{"formula": "Sn₄Ga₃MgSr₂", "sg": "P4̄m2", "case": "Mg_Sr×, vs. pure elements, 30 atoms/cell", "xc": "PBEsol", "remark": "doubtful", "defect formation energy [eV]": 2.18}
{"formula": "Al₂Zn₂Sr", "case": "thin (100)-oriented layer, film thickness ~8 Å, plane indexed on the ordered lattice", "xc": "PBEsol", "lattice constant a [Å]": 4.208, "lattice constant b [Å]": 11.26, "mean distance to the nearest neighbour [Å]": 2.681, "height between the outermost atoms [Å]": 6.435}